Calculated properties

| formula | space group | system | method | remark | result |
|---|---|---|---|---|---|
| otherwise H-terminated Si(001)-2×1 | - | band of the twist of BH2 bonded to two Si (one mode per cell) at the reacting site after the step BH3(g) → BH2* + H* (at neighbouring atoms of two dimers in one row (bare Si and bare Si)), 2.4 nm² cell | r²SCAN+rVV10 | the product may have lower forms | harm. freq. 545 cm^-1; harmonic band position after H → D exchange 395 cm^-1 |
| dissociation of adsorbed AlH(CH3)2 into adsorbed Al(CH3)2 and H on the Cl-covered, Al-terminated Al3Ti(110) surface (10.0 Cl nm⁻²) | - | 1.4 nm² cell | harmonic transition-state theory on RPBE//rev-vdW-DF2 | the surface itself rearranges; the layer rearranges into a lower form than its reference; an adsorbed state may be short-lived; the layer has a lower arrangement that the search missed; the barrier may be far too high, as the path may not begin at the reactant's lowest pose; the saddle has no imaginary mode on a rigid slab; may include a further rebuilding of the surface | log10 kb (s⁻¹ per site, unit coverages) at 300 °C 3.0 |
| gaseous SbI | - | name: antimony monoiodide | binary-encounter-Bethe (BEB) theory on Hartree-Fock orbitals with an ωB97M-V threshold | this method missed its lab check | maximum total EI cross section 10.7 Å² |
| iPrOH adsorbed on bare Si0.5Ge0.5(100), with buckled dimers (p(2×2)) | - | coverage 0.82 per nm², intact | ωB97M-V//r²SCAN+rVV10 | the same calculation in r2SCAN+rVV10 missed its lab check; one random arrangement of the alloy | ΔE_ads (negative means binding) -1.53 eV |
| gaseous CrO2Cl2 | - | name: dichlorodioxochromium | G0W0@ωB97X-D3(BJ)//ωB97X-D3(BJ) | not checked against measurements | ionization energy of occupied level 13, counted from the highest, degenerate levels grouped 30.0 eV |
| α-Ga2O3 | R-3c | Re on Ga's site | r²SCAN | the spin is unsure | Re site-projected magnetic moment inside the PAW augmentation sphere, defect charge +1 2.50 μB |
| dissociation of adsorbed Ni(CO)4 into adsorbed Ni(CO)3 and CO on mixed Al/Ni-terminated NiAl(110) precovered with 12.8 aluminum atoms per nm² | - | 0.94 nm² cell | rev-vdW-DF2 | this method missed its lab check on clean surfaces' barriers; the saddle has no imaginary mode on a rigid slab; the surface itself rearranges; the clean surface was searched harder than the layer; the clean surface's value is doubtful | TS energy shift, covered minus clean surface, gas-referenced 1.48 eV |
| gaseous Sn(NH2)3 | - | name: triamidotin | binary-encounter-Bethe (BEB) theory on G0W0 levels//ωB97X-D3(BJ) | not checked against measurements | Maxwellian EII rate coefficient at kT_e = 2 eV 6.7e-16 m³/s; Maxwellian EII rate coefficient at kT_e = 3 eV 4.2e-15 m³/s; Maxwellian EII rate coefficient at kT_e = 5 eV 2.3e-14 m³/s; Maxwellian EII rate coefficient at kT_e = 10 eV 1e-13 m³/s |
| amorphous In-Ga-Zn oxide (In:Ga:Zn = 2:1:3) | - | H atom (of a hydroxyl; nearest O at 0.980 and 2.34 Å; its O has Zn at 2.00 Å (which has 4 O), In at 2.14 Å (5 O), In at 2.15 Å (5 O); H at 1.58 Å) at an O vacancy with two H 3.6 and 3.9 Å away (charge +2; as one H on metal and a hydroxyl; the missing O was bonded to 1 In and 3 Zn; the metals nearest to the vacant site are Zn at 1.7 Å, Zn at 2.2 Å, Zn at 2.2 Å, In at 2.5 Å and Zn at 3.0 Å) | HSE06 on r²SCAN geometries | such values missed their lab check, which had only other elements; a learned potential made the glass | ²H quadrupolar coupling constant (C_Q) 0.252 MHz; quadrupolar asymmetry parameter ηQ 0.04 |
| polar orthorhombic (Pca21) ZrO2 with N on 3.12% of the anion sites and compensating vacancies on 1.56% of the O sites | - | (001) film at -2% biaxial strain, Zr32O61N2 cell, lowest unconstrained path found for polarization reversal in 32 formula units | DFT-LDA | not checked against measurements | ferroelectric switching energy barrier 22.1 meV per formula unit |
| monoclinic Ga1 In1 O4 Zn1 | P2/m, No. 10 | Rh(Ga) center, Ga and Zn ordered in rows, charge 0, spin 1, about Cs symmetry, nucleus: Zn with 4 O at 1.97 to 1.99 Å, 3.36 Å from the atom with the most spin, mean of 2 alike | HSE | the isotropic part lacks core polarization | ⁶⁷Zn principal hyperfine coupling constant (smallest in magnitude) 1.05 MHz; intermediate-magnitude principal value of the ⁶⁷Zn hyperfine tensor 1.78 MHz; largest-magnitude principal value of the ⁶⁷Zn hyperfine tensor 2.92 MHz |
| gaseous Rh(C5Me5) | - | name: (pentamethylcyclopentadienyl)rhodium | G0W0@ωB97X-D3(BJ)//ωB97X-D3(BJ) | not checked against measurements | ionization energy of occupied level 1, counted from the highest, degenerate levels grouped 5.8 eV; ionization energy of occupied level 2, counted from the highest, degenerate levels grouped 6.9 eV; ionization energy of occupied level 3, counted from the highest, degenerate levels grouped 7.4 eV; ionization energy of occupied level 4, counted from the highest, degenerate levels grouped 7.7 eV; ionization energy of occupied level 5, counted from the highest, degenerate levels grouped 8.0 eV; ionization energy of occupied level 6, counted from the highest, degenerate levels grouped 8.2 eV |